Calculated properties

With DFT (r2SCAN), we obtain for Ti3Sn2N5(100) (C2/m, #12) (5.0-Å-thick slab) (remark: doubtful: it includes the strain energy of another functional's geometry) a surface energy γ of 0.04 J/m^2.